- monoclinic ZrO2 (P21/c), interstitial N, net spin 1 μB at charge +4 and 0 μB at charge +3, in a metastable form at charge +3: DFT-HSE06 (remark: one charge is never the lowest (negative U); such values missed their lab check) effective phonon energy ħΩ in charge state +4, along the +4/+3 configuration coordinate 48 meV, Franck–Condon shift dFC in charge state +3, from the geometry of charge state +4 1.86 eV, Huang–Rhys factor S for relaxation in charge state +3 from the geometry of charge state +4 32, effective phonon energy ħΩ in charge state +3, along the +4/+3 configuration coordinate 55 meV, luminescence band width at 0 K for capture of an electron by the defect with charge +4 0.74 eV
- wurtzite GaN (P6₃mc), (Li_Ga + S_N) complex, N↑ − N↓ equivalent to 1 μB at q = 0 and 0 μB at q = -1: DFT-r2SCAN (remark: such values missed their lab check) effective phonon energy ħΩ in charge state 0, along the 0/-1 configuration coordinate 25 meV, Franck–Condon shift dFC in charge state -1, from the geometry of charge state 0 0.48 eV, Huang–Rhys factor S for relaxation in charge state -1 from the geometry of charge state 0 9.8, effective phonon energy ħΩ in charge state -1, along the 0/-1 configuration coordinate 41 meV, luminescence band width at 0 K for capture of an electron by the defect with charge 0 0.42 eV